monoclinic Nb2WO5I6 (C2) / r2SCAN+D4 / magnetic moment per atom: 0.00 μ_B/atom
tetragonal PdZrF8 (P4/mmm) / r2SCAN+rVV10 (remark: the magnetic order is undecided) / magnetic moment per atom: 0.20 μ_B/atom